Calculated properties

Calculations on Ag(110) [Fm$\bar{3}$m] on Nb$_{2}$O$_{5}$(001) [C2/c], coincidence cell 4 with r²SCAN+rVV10 (remark: this method failed a lab check: work of separation) yield an ideal work of separation (W$_{sep}$) of 0.585 J/m². With r²SCAN with hybrid band edges, we obtain for the CaHfO$_{3}$/GaN interface (remark: a learned potential made the glass; this method failed a lab check: barrier for electrons) a CBO (CaHfO$_{3}$ relative to GaN) of 1.64 eV. Calculations on AlInP$_{2}$(112) [P$\bar{4}$m2] [zincblende (110)] on CuGaSe$_{2}$(110) [I$\bar{4}$2d], coincidence cell 2 with r²SCAN+rVV10 yield an ideal work of separation (W$_{sep}$) of 1.55 J/m², a smallest cross-interface atomic separation of 2.21 angstrom and a potential step due to the interface dipole of -0.119 eV. With HSE06 with r²SCAN's spin-orbit shift, we obtain for SnS2 on In2Se3-oct a computed E$_{g}$(In$_{2}$Se$_{3}$-oct) of 1.50 eV and a computed E$_{g}$(SnS$_{2}$) of 2.46 eV.